* AlB2-type TiB2 in P6/mmm, point defect Ir_Ti, 1 in 8: MACE-MPA-0 (machine-learned potential) substitution energy E_sub 4.2 eV
* inverse Heusler Fe2CoGe, point defect Ti_Ge, 1 in 8: r²SCAN (remark: doubtful) substitution energy E_sub -0.6 eV